Relaxed structures from a DFT study of S on Si's site in SiC (P63mc); 4H polytype

They can include metastable forms, forms that only their symmetry keeps from distorting, and reference structures, such as a clean host or a free molecule. Many lattices were held, and may come from another functional. Learned potentials proposed many of the starting structures, and made any amorphous part.

A supercell with the defect (80 C, 1 S and 79 Si atoms, charge -1, net moment 1 μB), relaxed in r2SCAN:
160
Lattice="-6.1558 10.6622 0 7.6948 -2.6655 -10.0772 -12.3116 -5.3311 0" pbc="T T T"
Si -0.032 -5.348 -10.066
Si -4.644 2.645 -10.066
S -3.544 5.065 -9.875
C -6.155 -5.323 -8.187
C -3.086 -5.331 -8.188
C -7.694 -2.667 -8.187
C -4.616 -2.662 -8.19
C -1.538 -2.664 -8.189
C 1.542 -2.665 -8.191
C 4.623 -2.658 -8.194
C -9.227 -0.002 -8.186
C -6.158 -0.006 -8.186
C -3.075 0.001 -8.189
C 0.001 0.002 -8.189
C 3.078 0.001 -8.19
C -4.622 2.65 -8.178
C -10.773 2.666 -8.189
C -7.697 2.664 -8.189
C -1.538 2.671 -8.192
C 1.541 2.667 -8.189
C -6.173 5.333 -8.178
C 0.009 5.334 -8.194
C -3.086 5.331 -8.055
Si -4.623 -6.22 -7.559
Si -6.154 -3.551 -7.555
Si -3.079 -3.553 -7.557
Si -0.001 -3.555 -7.556
Si -7.696 -0.891 -7.554
Si -4.615 -0.888 -7.556
Si -1.538 -0.888 -7.558
Si 1.538 -0.887 -7.558
Si 4.619 -0.889 -7.564
Si -9.237 1.776 -7.559
Si -6.16 1.77 -7.553
Si -3.079 1.778 -7.556
Si 0.001 1.779 -7.558
Si 3.077 1.777 -7.559
Si -7.705 4.443 -7.554
Si -1.514 4.446 -7.557
Si 1.54 4.447 -7.563
Si -3.064 7.132 -7.555
Si -0.003 7.108 -7.564
Si -4.647 4.426 -7.545
C -7.697 -6.218 -5.666
C -9.236 -3.554 -5.664
C -6.154 -3.551 -5.66
C -3.079 -3.553 -5.664
C -10.773 -0.888 -5.663
C -7.696 -0.89 -5.661
C -4.617 -0.888 -5.663
C -1.541 -0.888 -5.666
C 1.536 -0.888 -5.664
C -12.313 1.778 -5.663
C -9.237 1.776 -5.661
C -6.162 1.775 -5.661
C -3.079 1.782 -5.665
C -0.002 1.777 -5.663
C -10.776 4.443 -5.663
C -7.7 4.44 -5.662
C -1.537 4.441 -5.66
C -6.153 7.106 -5.666
C -3.079 7.114 -5.659
C -4.635 4.433 -5.647
Si -6.16 -5.33 -5.04
Si -7.696 -2.668 -5.037
Si -4.613 -2.662 -5.025
Si -1.535 -2.668 -5.037
Si -12.311 0.002 -5.038
Si -9.234 -0.001 -5.037
Si -6.155 0 -5.04
Si -3.078 0.006 -5.037
Si -0.004 -0.001 -5.035
Si 3.075 -0.001 -5.04
Si -10.775 2.667 -5.038
Si -7.697 2.665 -5.035
Si -4.621 2.664 -5.031
Si -1.54 2.666 -5.035
Si 1.537 2.666 -5.038
Si -9.234 5.332 -5.042
Si -6.16 5.329 -5.031
Si -3.085 5.328 -5.047
Si -4.618 7.997 -5.034
Si -1.539 7.998 -5.038
C -9.238 -5.334 -3.154
C -10.775 -2.667 -3.15
C -7.697 -2.668 -3.152
C -6.154 0.003 -3.158
C -3.08 0.01 -3.167
C -13.849 2.665 -3.151
C -12.315 5.329 -3.155
C -9.228 5.33 -3.161
C -3.078 5.33 -3.154
C -7.687 7.989 -3.167
C -4.607 -2.661 -3.134
C -12.31 0.002 -3.149
C -9.233 -0.002 -3.147
C -0.004 -0.002 -3.148
C -10.771 2.667 -3.148
C -7.695 2.663 -3.148
C -4.618 2.663 -3.145
C -1.538 2.666 -3.149
C -6.157 5.33 -3.145
C -4.616 7.996 -3.149
Si -10.777 -4.446 -2.518
Si -7.698 -4.446 -2.524
Si -12.313 -1.776 -2.518
Si -9.234 -1.781 -2.513
Si -6.151 -1.773 -2.535
Si -3.045 -1.76 -2.477
Si -13.851 0.887 -2.52
Si -10.77 0.89 -2.517
Si -7.69 0.885 -2.517
Si -4.61 0.883 -2.52
Si -1.546 0.885 -2.508
Si -15.388 3.551 -2.519
Si -12.311 3.554 -2.513
Si -9.232 3.558 -2.519
Si -6.154 3.553 -2.517
Si -3.077 3.553 -2.519
Si -10.765 6.217 -2.536
Si -7.695 6.227 -2.521
Si -4.616 6.219 -2.519
Si -6.161 8.88 -2.508
C -6.276 -1.717 -0.662
C -10.779 6.075 -0.668
C -9.054 8.987 -0.696
C -10.774 -4.442 -0.624
C -12.312 -1.763 -0.624
C -9.259 -1.781 -0.62
C -13.852 0.881 -0.625
C -10.768 0.893 -0.623
C -7.693 0.89 -0.622
C -4.607 0.891 -0.628
C -1.523 0.928 -0.617
C -15.375 3.549 -0.624
C -12.322 3.532 -0.62
C -9.227 3.552 -0.624
C -6.153 3.554 -0.622
C -3.078 3.557 -0.624
C -13.863 6.21 -0.634
C -7.685 6.226 -0.627
C -4.609 6.218 -0.623
C -6.112 8.878 -0.617
Si -13.845 -2.652 0
Si -10.787 -2.665 -0.001
Si -12.307 0.005 -0.002
Si -9.233 -0.004 -0.001
Si -6.142 0.021 -0.002
Si -3.054 -0.025 -0.025
Si -0.005 -0.003 -0.007
Si -16.913 2.665 0
Si -13.85 2.654 0
Si -10.771 2.669 -0.001
Si -7.692 2.666 -0.001
Si -4.613 2.662 -0.004
Si -15.396 5.326 -0.005
Si -9.207 5.331 -0.004
Si -6.153 5.336 -0.004
Si -3.078 5.327 -0.001
Si -7.702 8.028 -0.025

A supercell with the defect (48 C, 1 S and 47 Si atoms, charge -1, net moment 1 μB), relaxed in r2SCAN:
96
Lattice="9.2337 5.3311 0 -9.2337 5.3311 0 0 5.3311 10.0772" pbc="T T T"
Si 3.045 5.319 0.008
Si -4.648 7.974 0.008
S 5.698 5.061 0.191
C -1.534 2.671 1.884
C 1.538 2.664 1.888
C -6.153 5.324 1.893
C -3.075 5.33 1.888
C -0.003 5.336 1.893
C 3.062 5.335 1.898
C -4.622 7.98 1.899
C -1.539 8.001 1.889
C 1.539 7.998 1.889
C 4.622 7.992 1.887
C 0.008 10.663 1.883
C 6.158 5.326 2.041
Si -0.002 1.774 2.514
Si -4.613 4.442 2.521
Si -1.537 4.441 2.516
Si 1.533 4.442 2.522
Si 4.591 4.426 2.528
Si -6.159 7.098 2.524
Si -3.078 7.103 2.522
Si 0.002 7.108 2.522
Si 3.076 7.106 2.522
Si 6.173 7.127 2.526
Si -1.509 9.776 2.528
Si 1.539 9.773 2.516
C -1.539 4.441 4.411
C 1.539 4.436 4.412
C -6.158 7.101 4.417
C -3.076 7.106 4.416
C 0.001 7.105 4.413
C 3.078 7.104 4.417
C 6.155 7.113 4.421
C -4.632 9.762 4.428
C -1.53 9.771 4.419
C 1.539 9.768 4.413
C 4.62 9.773 4.416
C 0.002 12.435 4.412
Si -3.073 5.331 5.049
Si 0.001 5.327 5.039
Si 3.074 5.325 5.047
Si -7.696 7.994 5.041
Si -4.619 7.995 5.041
Si -1.537 7.999 5.043
Si 1.536 7.993 5.043
Si 4.614 7.997 5.043
Si 7.699 7.997 5.037
Si -3.082 10.658 5.033
Si 0.002 10.66 5.044
Si 3.075 10.656 5.039
C 0.005 5.323 6.91
C -4.615 7.998 6.921
C -1.543 8.006 6.912
C 1.531 7.992 6.927
C 4.612 7.996 6.926
C -6.158 10.663 6.931
C -3.079 10.665 6.925
C 0.001 10.665 6.928
C 3.075 10.658 6.923
C 6.165 10.666 6.94
C -1.534 13.327 6.919
C 1.541 13.327 6.928
Si 6.159 8.886 7.537
Si 4.618 11.555 7.539
Si -1.51 6.24 7.598
Si 1.531 6.216 7.568
Si -6.154 8.884 7.558
Si -3.073 8.884 7.553
Si -0.008 8.885 7.567
Si 3.07 8.882 7.555
Si -4.619 11.55 7.563
Si -1.54 11.556 7.557
Si 1.538 11.554 7.564
Si 0 14.224 7.554
C -1.365 6.325 9.381
C 6.14 8.765 9.412
C -3.067 8.891 9.448
C 3.065 8.879 9.445
C 4.497 11.606 9.405
C 0.005 14.227 9.449
C 1.574 6.212 9.46
C -6.154 8.884 9.454
C 0.01 8.927 9.46
C -4.62 11.53 9.456
C -1.541 11.56 9.454
C 1.522 11.561 9.456
Si -0.011 5.364 10.051
Si -4.602 8.014 10.071
Si -1.518 7.976 10.051
Si 1.528 7.993 10.066
Si -6.148 10.656 10.076
Si -3.073 10.663 10.071
Si -0.001 10.676 10.075
Si -1.517 13.333 10.074
Si 1.541 13.332 10.072

A supercell with the defect (48 C, 1 S and 47 Si atoms, charge -1, net moment 1 μB), relaxed in HSE06:
96
Lattice="9.2337 5.3311 0 -9.2337 5.3311 0 0 5.3311 10.0772" pbc="T T T"
Si 3.044 5.318 0.007
Si -4.649 7.973 0.007
S 5.693 5.06 0.191
C -1.534 2.671 1.884
C 1.538 2.663 1.888
C -6.152 5.324 1.894
C -3.075 5.33 1.888
C -0.003 5.337 1.893
C 3.062 5.335 1.898
C -4.622 7.98 1.9
C -1.539 8.001 1.889
C 1.54 7.998 1.89
C 4.622 7.992 1.888
C 0.008 10.663 1.883
C 6.154 5.324 2.032
Si -0.002 1.773 2.514
Si -4.612 4.442 2.522
Si -1.537 4.441 2.516
Si 1.532 4.441 2.522
Si 4.59 4.425 2.53
Si -6.16 7.098 2.524
Si -3.077 7.103 2.522
Si 0.002 7.109 2.522
Si 3.076 7.106 2.522
Si 6.172 7.126 2.524
Si -1.511 9.775 2.526
Si 1.538 9.773 2.516
C -1.539 4.441 4.411
C 1.539 4.436 4.412
C -6.158 7.1 4.417
C -3.076 7.106 4.415
C 0 7.105 4.413
C 3.078 7.104 4.417
C 6.155 7.112 4.419
C -4.633 9.761 4.429
C -1.531 9.771 4.417
C 1.539 9.768 4.414
C 4.62 9.772 4.416
C 0.001 12.435 4.412
Si -3.073 5.331 5.048
Si 0.001 5.326 5.038
Si 3.073 5.325 5.048
Si -7.696 7.994 5.041
Si -4.619 7.994 5.041
Si -1.538 7.999 5.042
Si 1.535 7.993 5.043
Si 4.615 7.997 5.042
Si 7.698 7.997 5.037
Si -3.082 10.658 5.032
Si 0.001 10.66 5.044
Si 3.075 10.656 5.039
C 0.005 5.323 6.909
C -4.615 7.997 6.923
C -1.543 8.007 6.91
C 1.531 7.992 6.928
C 4.612 7.996 6.927
C -6.159 10.663 6.931
C -3.079 10.665 6.925
C 0.001 10.664 6.928
C 3.075 10.658 6.924
C 6.166 10.667 6.939
C -1.535 13.328 6.92
C 1.541 13.326 6.928
Si 6.158 8.888 7.539
Si 4.619 11.554 7.539
Si -1.509 6.241 7.597
Si 1.53 6.216 7.569
Si -6.154 8.884 7.559
Si -3.073 8.884 7.553
Si -0.009 8.884 7.568
Si 3.07 8.882 7.555
Si -4.619 11.55 7.563
Si -1.54 11.556 7.557
Si 1.538 11.553 7.564
Si 0 14.224 7.555
C -1.36 6.328 9.379
C 6.137 8.773 9.417
C -3.066 8.892 9.448
C 3.065 8.879 9.445
C 4.502 11.6 9.408
C 0.006 14.228 9.45
C 1.577 6.211 9.461
C -6.153 8.883 9.455
C 0.01 8.93 9.46
C -4.62 11.53 9.456
C -1.541 11.563 9.454
C 1.522 11.562 9.457
Si -0.009 5.366 10.05
Si -1.515 7.977 10.049
Si -4.601 8.013 10.07
Si 1.527 7.992 10.065
Si -6.146 10.655 10.076
Si -3.073 10.664 10.071
Si -0.001 10.678 10.075
Si -1.518 13.336 10.073
Si 1.542 13.332 10.071

A supercell with the defect (48 C, 1 S and 47 Si atoms, charge -1, net moment 1 μB), relaxed in PBEsol:
96
Lattice="9.2337 5.3311 0 -9.2337 5.3311 0 0 5.3311 10.0772" pbc="T T T"
Si 3.048 5.316 0.009
Si -4.649 7.978 0.009
S 5.709 5.068 0.187
C -1.533 2.673 1.885
C 1.539 2.664 1.888
C -6.153 5.325 1.893
C -3.075 5.331 1.887
C -0.002 5.337 1.893
C 3.062 5.337 1.898
C -4.621 7.981 1.899
C -1.538 8.001 1.89
C 1.54 7.998 1.89
C 4.622 7.993 1.888
C 0.009 10.663 1.884
C 6.158 5.327 2.01
Si -0.002 1.774 2.514
Si -4.612 4.444 2.521
Si -1.537 4.443 2.516
Si 1.533 4.442 2.523
Si 4.59 4.426 2.524
Si -6.159 7.098 2.524
Si -3.077 7.103 2.523
Si 0.003 7.109 2.523
Si 3.076 7.107 2.522
Si 6.174 7.128 2.523
Si -1.508 9.776 2.525
Si 1.54 9.773 2.517
C -1.538 4.441 4.41
C 1.54 4.436 4.413
C -6.157 7.101 4.418
C -3.074 7.105 4.415
C 0.002 7.104 4.413
C 3.08 7.104 4.417
C 6.156 7.11 4.417
C -4.629 9.763 4.424
C -1.531 9.771 4.416
C 1.54 9.768 4.413
C 4.622 9.773 4.415
C 0.003 12.434 4.412
Si -3.072 5.331 5.047
Si 0.001 5.327 5.04
Si 3.075 5.325 5.047
Si -7.695 7.994 5.041
Si -4.617 7.996 5.04
Si -1.537 7.998 5.043
Si 1.537 7.993 5.043
Si 4.616 7.998 5.043
Si 7.7 7.997 5.036
Si -3.081 10.657 5.032
Si 0.002 10.659 5.044
Si 3.077 10.656 5.039
C 0.001 5.325 6.914
C -4.613 7.998 6.922
C -1.543 8.003 6.915
C 1.532 7.992 6.928
C 4.613 7.997 6.927
C -6.158 10.663 6.932
C -3.079 10.666 6.924
C 0 10.663 6.929
C 3.077 10.659 6.925
C 6.165 10.666 6.937
C -1.534 13.328 6.918
C 1.541 13.326 6.928
Si 6.159 8.887 7.537
Si 4.62 11.556 7.54
Si -1.518 6.237 7.597
Si 1.529 6.217 7.568
Si -6.154 8.883 7.558
Si -3.073 8.884 7.552
Si -0.009 8.883 7.566
Si 3.07 8.882 7.554
Si -4.618 11.552 7.563
Si -1.541 11.558 7.557
Si 1.539 11.554 7.565
Si 0 14.223 7.554
C -1.412 6.301 9.402
C 6.141 8.788 9.419
C -3.066 8.895 9.448
C 3.064 8.879 9.444
C 4.52 11.595 9.414
C 0.007 14.227 9.449
C 1.564 6.211 9.46
C -6.152 8.881 9.454
C 0.005 8.921 9.459
C -4.622 11.534 9.456
C -1.543 11.565 9.454
C 1.525 11.56 9.456
Si -0.015 5.359 10.056
Si -4.599 8.014 10.071
Si -1.525 7.977 10.055
Si 1.526 7.992 10.067
Si -6.15 10.656 10.076
Si -3.074 10.667 10.071
Si -0.002 10.675 10.076
Si -1.516 13.336 10.074
Si 1.543 13.33 10.072

A supercell with the defect (48 C, 1 S and 47 Si atoms, charge -1, net moment 1 μB), relaxed in RPBE:
96
Lattice="9.2337 5.3311 0 -9.2337 5.3311 0 0 5.3311 10.0772" pbc="T T T"
Si 3.049 5.317 0.009
Si -4.648 7.978 0.008
S 5.706 5.066 0.189
C -1.533 2.672 1.884
C 1.539 2.664 1.888
C -6.153 5.325 1.893
C -3.075 5.33 1.887
C -0.002 5.337 1.893
C 3.062 5.337 1.899
C -4.621 7.981 1.899
C -1.538 8.001 1.889
C 1.54 7.998 1.889
C 4.622 7.993 1.888
C 0.009 10.663 1.883
C 6.161 5.329 2.026
Si -0.002 1.773 2.514
Si -4.612 4.443 2.521
Si -1.537 4.443 2.516
Si 1.533 4.442 2.523
Si 4.59 4.427 2.524
Si -6.159 7.098 2.524
Si -3.077 7.103 2.523
Si 0.003 7.109 2.522
Si 3.076 7.107 2.522
Si 6.174 7.129 2.526
Si -1.507 9.775 2.528
Si 1.54 9.773 2.516
C -1.538 4.441 4.41
C 1.539 4.436 4.413
C -6.157 7.101 4.417
C -3.074 7.106 4.415
C 0.002 7.104 4.413
C 3.079 7.104 4.417
C 6.156 7.112 4.42
C -4.631 9.763 4.424
C -1.53 9.77 4.418
C 1.54 9.768 4.413
C 4.621 9.773 4.415
C 0.003 12.434 4.411
Si -3.072 5.331 5.048
Si 0.001 5.327 5.039
Si 3.075 5.326 5.047
Si -7.695 7.994 5.041
Si -4.617 7.996 5.039
Si -1.537 7.998 5.043
Si 1.537 7.993 5.043
Si 4.615 7.998 5.043
Si 7.7 7.997 5.036
Si -3.082 10.658 5.031
Si 0.003 10.659 5.044
Si 3.077 10.656 5.039
C 0.002 5.325 6.912
C -4.613 7.999 6.921
C -1.543 8.003 6.914
C 1.531 7.992 6.928
C 4.612 7.997 6.927
C -6.159 10.664 6.932
C -3.079 10.666 6.924
C 0.001 10.663 6.93
C 3.076 10.659 6.924
C 6.165 10.666 6.938
C -1.533 13.328 6.918
C 1.541 13.326 6.928
Si 6.159 8.886 7.535
Si 4.619 11.556 7.538
Si -1.516 6.237 7.598
Si 1.529 6.217 7.568
Si -6.154 8.884 7.558
Si -3.073 8.884 7.553
Si -0.009 8.883 7.567
Si 3.07 8.882 7.554
Si -4.618 11.551 7.563
Si -1.541 11.557 7.557
Si 1.539 11.554 7.565
Si 0 14.223 7.554
C -1.406 6.304 9.399
C 6.144 8.777 9.414
C -3.066 8.894 9.448
C 3.064 8.879 9.444
C 4.511 11.603 9.408
C 0.006 14.227 9.449
C 1.566 6.212 9.46
C -6.153 8.883 9.454
C 0.006 8.922 9.46
C -4.621 11.533 9.456
C -1.542 11.562 9.454
C 1.524 11.56 9.457
Si -0.014 5.361 10.054
Si -4.601 8.016 10.071
Si -1.523 7.976 10.054
Si 1.526 7.992 10.067
Si -6.15 10.656 10.076
Si -3.074 10.666 10.071
Si -0.001 10.675 10.076
Si -1.515 13.334 10.074
Si 1.542 13.331 10.072
